At the r2SCAN+rVV10 level, brannerite CdV₂O₆ shows a G-modulus of 50.3 GPa.

At the r2SCAN+rVV10 level, PdTlPb [P4/mbm] (no spin) shows a G-modulus of 25 GPa and an elastic modulus (E) of 68 GPa.

At the r2SCAN+rVV10 level, ReOCl₂ [C2/m] shows a G-modulus of 35 GPa and an elastic modulus (E) of 87 GPa.

According to r²SCAN, ZnGaO(PO₄) [C2/m] has a G-modulus of 46 GPa and an elastic modulus (E) of 117 GPa.

According to r²SCAN, GdFe₂Co₄Si₂ [P4/mmm] has a G-modulus of 103 GPa and an elastic modulus (E) of 253 GPa.

At the r²SCAN level, Sc₄ZrTl₃ [I4/mcm] shows a G-modulus of 39 GPa and an elastic modulus (E) of 101 GPa.

According to r²SCAN, GdPa₄N₅ [P4/nmm] has a G-modulus of 101 GPa and an elastic modulus (E) of 262 GPa.

At the GGA-PBE level, CeCo4B4-type LuRh₄B₄ shows a G-modulus of 93.6 GPa and an elastic modulus (E) of 248 GPa.

At the r²SCAN level, B2 ScCd [Pm3̄m] shows a G-modulus of 37 GPa and an elastic modulus (E) of 94 GPa.

According to r²SCAN, Ca₂Pt₂Zn [Immm] has a G-modulus of 37 GPa and an elastic modulus (E) of 98 GPa.

At the r2SCAN+rVV10 level, PbMg(CO₃)₂ [R3̄] shows a G-modulus of 39 GPa and an elastic modulus (E) of 104 GPa.

According to GGA-PBE, Cs2LiGaF6 [P-3m1] has a G-modulus of 9 GPa and an elastic modulus (E) of 23 GPa.